Simulation summary

With PBEsol ΔSCF on r²SCAN+rVV10 geometries, we obtain for an In atom (in C2H7InNO; bonded to O and N, and to 2 O of the surface) of the adsorbed product of the step O-In(NMe2)2* + H2O → O-In(NMe2)(OH)* + HNMe2 (earlier: In(NMe2)3 monomer binds at O-H and loses NMe2 as HNMe2) on hydroxylated wurtzite ZnO(0001), with 5.6 bridging OH per nm² (coverage 0.92 per nm²) (remark: its lab check passed, but had no case like this; the slab has an unscreened polarization field; the slab's own field lowers the top's lines by roughly 0.2 eV against the substrate's; its calibration, in a metal, may not carry over; the product may have lower forms) an In 3d5/2 binding energy (referenced to the vacuum level of the adsorbate-free surface, calibrated to one measured line) of 447.41 eV.
Calculations on a surface In atom (bonded to 2 As, and to 2 O of the adsorbate; 0.7 Å below the adsorbate-free surface's top heavy atom) beside intact adsorbed RuO4 on bare In0.5Ga0.5As(110) (coverage 0.69 per nm²) with HSE06 ΔSCF on r²SCAN+rVV10 geometries (remark: its lab check passed, but had no case like this; the alloy is an ordered stand-in; its calibration, in a metal, may not carry over; a bond of the surface opens) yield an In 3d5/2 binding energy (referenced to the vacuum level of the adsorbate-free surface, calibrated to one measured line) of 449.47 eV.
With HSE06 ΔSCF on r²SCAN+rVV10 geometries, we obtain for an In atom (bonded to 3 Cl, and to O of the surface) of intact adsorbed InCl3 on dimerized Si(100) (2×1) fully covered by OH/H pairs, one per dimer, with the OH groups in line along one side of the row (surface coverage 0.85 nm⁻²) (remark: its lab check passed, but had no case like this; the surface is metastable, as it has a lower form; its calibration, in a metal, may not carry over; less sure, as electrons probably drifted into a level that the hole pulls down) an In 3d5/2 binding energy (referenced to the vacuum level of the adsorbate-free surface, calibrated to one measured line) of 450.52 eV.
Calculations on an In atom (in C2H6In; bonded to 2 C, and to 2 P of the surface) of the adsorbed product of the step InMe3 → InMe2* + Me* on bare InP(110) (coverage 0.68 per nm²) with HSE06 ΔSCF on r²SCAN+rVV10 geometries (remark: its lab check passed, but had no case like this; its calibration, in a metal, may not carry over; the product may have lower forms) yield an In 3d5/2 binding energy (referenced to the vacuum level of the adsorbate-free surface, calibrated to one measured line) of 449.33 eV.
With HSE06 ΔSCF on r²SCAN+rVV10 geometries, we obtain for a surface In atom (bonded to 3 As, and to N of the adsorbate; 0.2 Å below the adsorbate-free surface's top heavy atom) beside the adsorbed product of the step Hf(NMe2)4 → Hf(NMe2)3* + NMe2* on bare InAs(110) (coverage 0.64 per nm²) (remark: its lab check passed, but had no case like this; its calibration, in a metal, may not carry over; the product may have lower forms) an In 3d5/2 binding energy (referenced to the vacuum level of the adsorbate-free surface, calibrated to one measured line) of 448.63 eV.